Calculated properties

Within r2SCAN, ScIr (Pm-3m) (on the lattice of LuIr) is found to have a ⟨dNN⟩ of 2.895 Å and an average Sc-site bond length (8 nearest neighbors) of 2.895 Å.
Hg2PH (No. 160) (in the unit cell of Hg2PF) was studied in PBEsol, where its ⟨dNN⟩ equals 2.163 Å and its average H-site bond length (4 nearest neighbors) equals 2.401 Å.
Within PBE+D3(BJ), W2MoReTe8 (Pm) (+1.6% biaxial strain in the (001) plane, other dimensions held) is found to have a ⟨dNN⟩ of 2.728 Å, a shortest W nearest-neighbour distance of 2.677 Å and a longest W bond length in the first coordination shell of 2.941 Å.
Zr7NiSi8 (No. 6) (in the unit cell of Ti7NiSi8) was studied in r2SCAN, where its ⟨dNN⟩ equals 2.436 Å and its average Zr-site bond length (7 nearest neighbors) equals 2.638 Å.
Within PBE, MoZr2VN4 (No. 99) (in the unit cell of HfZr2VN4) is found to have a ⟨dNN⟩ of 2.135 Å and an average Mo-site bond length (6 nearest neighbors) of 2.244 Å.
HfSn3S8 (No. 166) ([1-100] axis strained by -1.5%, remaining dimensions unchanged) was studied in PBE, where its ⟨dNN⟩ equals 2.578 Å, its shortest Hf nearest-neighbour distance equals 2.573 Å and its longest Hf bond length in the first coordination shell equals 2.575 Å.
W4Se7S (No. 8) (under +2.25% shear between [001] and [010]) was studied in PBE+D3(BJ), where its ⟨dNN⟩ equals 2.497 Å, its shortest Se nearest-neighbour distance equals 2.525 Å and its longest Se bond length in the first coordination shell equals 2.548 Å.
PtPdSi (No. 119) (in the unit cell of PtNiSi) was studied in PBEsol, where its ⟨dNN⟩ equals 2.379 Å and its average Pd-site bond length (4 nearest neighbors) equals 2.379 Å.